{"formula": "delafossite YCuO2", "sg": "R-3m", "case": "interstitial Fe", "xc": "DFT-r2SCAN", "remark": "with one Cu atom pushed out of its site, with the framework broken", "binding energy (BE) of one additional Fe atom [eV]": -2.42}